Simulation summary

[optB86b-vdW on r2SCAN geometries] NiSi (Pnma), dissolved Na, rich limits set by the pure elements or spontaneous vacancies, ignoring other compounds (remark: the same calculation in r2SCAN missed its lab check): activation energy for Si-vacancy-mediated diffusion at equilibrium under Ni-rich conditions, referenced to the most stable site = 2.18 eV, Q (V_Si mechanism, equilibrium, Si-rich, from the most stable site) = 3.17 eV